{"compound": "hexagonal beryllium oxide", "space_group": "P6_3mc, no. 186", "system": "hexagonal wurtzite, tensile loading parallel to [0001], cell otherwise free to deform", "method": "r²SCAN", "remark": "on a k-mesh that may miss the band edges", "theoretical band gap at 10% tensile strain [eV]": 7.24, "theoretical band gap at 11.2% tensile strain [eV]": 7.11, "theoretical band gap at 12.5% tensile strain [eV]": 6.95}